Computed values

- Mg2Zn4SSe2Te3 [Pm]: DFT (PBEsol) compression modulus 51 GPa
- NbRu₂Pt [P4/mmm]: DFT (PBEsol) compression modulus 300 GPa
- TaS2H [R3m]: DFT (LDA) compression modulus 61 GPa
- Al₂TeSSe [Cc]: SevenNet-l3i5 (machine-learned potential) compression modulus 21 GPa
- GdSbO₄ [P2/c]: DFT (PBEsol) compression modulus 130 GPa
- Ta₂VC₃ [P3̄m1]: hybrid DFT (HSE06) compression modulus 341 GPa
- Ti3CN2 [I4/mmm]: DFT (PBEsol) compression modulus 288 GPa
- SnIn₄S₇ [P3̄m1]: rVV10 compression modulus 43 GPa